Simulation summary

Within DD-PBE0 on HSE06 geometries, Hf on Al's site next to Si on Al's site in wurtzite AlN in P63mc (charge +1, spin 1/2, about C1 symmetry, nucleus: Al with 4 N at 1.86 to 1.89 Å, 3.18 Å from the atom with the most spin) (remark: sensitive to the k-mesh; the isotropic part lacks core polarization) is found to have a ²⁷Al isotropic hyperfine coupling constant of 33.0 MHz and a b(²⁷Al) = (A_∥ − A_iso)/2 of 2.22 MHz.
N on O's site next to Zn on Al's site in alpha-Al2O3 in R-3c (charge -1, spin 1/2, about C1 symmetry, nucleus: Al with 5 O at 1.89 to 1.95 Å and 1 N at 1.94 Å, 1.94 Å from the atom with the most spin) was studied in PBEsol on HSE06 geometries (remark: the isotropic part lacks core polarization), where its ²⁷Al isotropic hyperfine coupling constant equals -17.1 MHz and its b(²⁷Al) = (A_∥ − A_iso)/2 equals 0.93 MHz.